Computed values

Compound	Space group	Theory	Remark	Result	measured
AlGaAs₂(110) with a Lu overlayer	-	r2SCAN with HSE06 band edges	this method failed a lab check: a barrier's change between two contacts on one III–V crystal; this method failed a lab check: a barrier's change between two nitrides or other such compounds on Si or Ge	electron barrier 0.645 eV; hole barrier 1.09 eV	-
R-3m LiCoO2(0001) on P63/mmc MoTe2(0001)	-	r2SCAN+rVV10 with HSE06 band edges	-	valence offset (film less substrate) -0.779 eV; conduction offset (film less substrate) 2.27 eV	-
cubic MgAl₂O₄(100) grown on tetragonal Ga₂AsP(100) [zincblende (110)], coincidence cell 3	-	r2SCAN+rVV10 with HSE06 band edges	-	valence offset (film less substrate) -3.04 eV; conduction offset (film less substrate) 2.47 eV	-
AlGaN (Al fraction 0.4375)/AlGaN (Al fraction 0.0625) interface on GaN(0001)	-	HSE06+SOC	this method failed a lab check: barrier for holes	hole barrier from the first layer into the second -0.234 eV	-
cubic LaH₂(111)/B2 TbMg(111) junction	-	r2SCAN+rVV10	-	work of separation 1.32 J/m²; shortest distance across 2.18 Å; contact potential -0.215 eV	-
R-3c Cr2O3(10-11) on R-3m KNdTe2(10-14)	-	r2SCAN+rVV10	-	work of separation 1.12 J/m²; shortest distance across 2.19 Å; interface dipole 0.462 eV	-
orthorhombic SrSnO₃(010) with a fcc Pd(100) overlayer	-	r2SCAN+rVV10 with HSE06 band edges	this method failed a lab check: a barrier's change between two metals on one substrate	electron barrier 1.36 eV; hole barrier 2.21 eV	-
amorphous CaO on GaN	-	r2SCAN with hybrid band edges	a learned potential made the glass	hole barrier 0.582 eV	the interface of GaN with CaO: valence band offset 1 eV (GaN's edge is the higher, film, XPS)
CaHfO₃/CaSnO₃ interface on GdScO₃(001)	-	a dielectric-dependent hybrid+SOC	-	hole barrier from the first layer into the second 0.374 eV; calculated first layer's gap 6.71 eV; calculated second layer's gap 4.95 eV	-
β-Mg₂Si(111)/rhombohedral SnSb₂Te₄(0001) junction	-	r2SCAN+rVV10	-	work of separation 0.583 J/m²; shortest distance across 2.92 Å; interface dipole -1.21 eV	-
LuSeO₃F	P1̄	r2SCAN+rVV10	-	volume 15.0 Å³/atom	-
InP(110) with a Pd overlayer	-	r2SCAN with HSE06 band edges	this method failed a lab check: a barrier's change between two contacts on one III–V crystal; this method failed a lab check: a barrier's change between two nitrides or other such compounds on Si or Ge	electron barrier 0.398 eV; hole barrier 0.938 eV	Pd on InP: Schottky barrier for electrons 0.41 eV (300 K, n-type; average where reported values spread), Schottky barrier for holes 0.823 eV (p-type, I-V)